gas-phase reaction As(SiH3)3 → As(SiH3)2 + SiH3 by a collision-limit estimate on ωB97M(2)//PBE0-D3(BJ) (remark: not checked against measurements) => log₁₀ of the upper-bound high-pressure-limit rate coefficient in s⁻¹ at 200 °C -13.1, log₁₀ of the upper-bound high-pressure-limit rate coefficient in s⁻¹ at 300 °C -7.5, log₁₀ of the upper-bound high-pressure-limit rate coefficient in s⁻¹ at 400 °C -3.6
the gas-phase reaction SnEtCl3 → SnEtCl2 + Cl by a collision-limit estimate on ωB97M(2)//PBE0-D3(BJ) (remark: not checked against measurements) => log₁₀ of the upper-bound high-pressure-limit rate coefficient in s⁻¹ at 200 °C -23.7, log₁₀ of the upper-bound high-pressure-limit rate coefficient in s⁻¹ at 300 °C -16.6, log₁₀ of the upper-bound high-pressure-limit rate coefficient in s⁻¹ at 400 °C -11.6
gas-phase reaction Pt(CO)3(SMe2) → Pt(CO)3 + Me2S by a collision-limit estimate on r2SCAN-D4//PBE0-D3(BJ) (remark: not checked against measurements) => log₁₀ of the upper-bound high-pressure-limit rate coefficient in s⁻¹ at 200 °C 12.2
gas-phase reaction TaCl4(OtBu) → TaCl4 + OtBu by a collision-limit estimate on r2SCAN-D4//PBE0-D3(BJ) (remark: not checked against measurements) => log₁₀ of the upper-bound high-pressure-limit rate coefficient in s⁻¹ at 200 °C -24.1, log₁₀ of the upper-bound high-pressure-limit rate coefficient in s⁻¹ at 300 °C -16.5, log₁₀ of the upper-bound high-pressure-limit rate coefficient in s⁻¹ at 400 °C -11.1